According to r2SCAN meta-GGA, TlCo3S5 (C2/m) has an atomic volume of 16.8 Å³ per atom.
According to r2SCAN meta-GGA, Na₃SF (Pnma) has an atomic volume of 17.1 Å³ per atom.
At the r²SCAN+rVV10 level, the (100) surface of ZrPtPb (F-43m) shows a surface energy of 1.91 J/m^2.
At the r2SCAN meta-GGA level, Ag2FeO4 (Fd-3m) shows a bulk modulus of 105 GPa.
At the r2SCAN meta-GGA level, a neutral O vacancy (V_O) in Al₂CuNdLa₂O₉ (P3̄c1) (remark: 4f moments left out) shows a vacancy-induced change in total magnetic moment of 2.37 Bohr magnetons.
At the r2SCAN meta-GGA level, ZrHfCa₃O₇ (P2₁) shows an atomic volume of 13.4 Å³ per atom.
At the HSEsol level, CdSn2F9 (P-1) shows a calculated E_gap of 4.02 eV.
At the r2SCAN meta-GGA level, Zr₄Hf₅CsN₁₀ (R3̄m) shows an atomic volume of 12.8 Å³ per atom.
At the DFT (PBEsol) level, Al₁₆RuLa₄₇ (I4/mmm) shows a density of 6.35 g/cm3, an energy above the lowest-energy combination of other phases of 37 meV/atom and an electronic density of states at the Fermi level N(E_F) of 1.13 per eV per atom.
According to DFT (PBEsol), Hg₃Nb₃Ta₆N₄ (P3̄1m) has a shear modulus G of 88 GPa and a tensile modulus of 232 GPa.
According to DFT (PBEsol), Na₂SrGeSb₂P₆O₂₄ (C2/c) has a formation energy per atom of -2.15 eV per atom.
According to r2SCAN meta-GGA, Zr₁₅HgBi₁₆O₅₆ (P1) has a formation energy per atom of -2.46 eV per atom.
According to r2SCAN meta-GGA, TaMoC2 (P63/mmc) has a density of 11.39 g/cm3, an energy above the lowest-energy combination of other phases of 227 meV/atom, a cohesive energy (E_coh) of 7.40 eV per atom and an electronic density of states at the Fermi level N(E_F) of 0.46 per eV per atom.
According to r2SCAN meta-GGA, AlScPbS₄ (P2₁) has a calculated E_gap of 2.37 eV.
According to r2SCAN meta-GGA, Pd₂La₂O₅ (P4₂/m) has a density of 7.48 g/cm3, an energy above the lowest-energy combination of other phases of -60 meV/atom and a cohesive energy (E_coh) of 5.76 eV per atom. In the lab, it shows a density of 7.555 g/cm³ (powder, X-ray).
At the r2SCAN meta-GGA level, Al3SbTe6 (P-31c) shows a shear modulus G of 6 GPa and a tensile modulus of 16 GPa.
According to HSE06 hybrid DFT, Mn₈Sr₅Ba₄GeO₂₇ (R3̄m) has a calculated E_gap of 3.64 eV.
At the r²SCAN+rVV10 level, SnSe₂O₆ (Pa3̄) shows a magnetization M of 0.00 μ_B/atom.
At the G0W0@r²SCAN level, Cs2Rb2BaSrTh2O8 (Pma2) shows a calculated G₀W₀ quasiparticle band gap of 5.38 eV.
According to r2SCAN meta-GGA, Pt₅Pd (C2/m) has an atomic volume of 15.2 Å³ per atom.
According to r2SCAN meta-GGA, the (001) face of Ta₂Ca₂C₃ (C2/m) has a work function φ of 2.75 eV.
According to r²SCAN+U, Bi14Mg3Ni5As2O48 (P2) has an atomic volume of 12.2 Å³ per atom.
According to r2SCAN meta-GGA, interstitial Ag (Agᵢ) in BaTlF₅ (R3̄) has a partial atomic volume of a single added Ag atom of -4.4 Å^3 and an Ag-induced change in net cell magnetic moment (one atom added) of 0.00 Bohr magnetons.
According to HSE06 hybrid DFT, Bi₆EuGe₅Te₁₅ (P31m) has a calculated E_gap of 1.15 eV.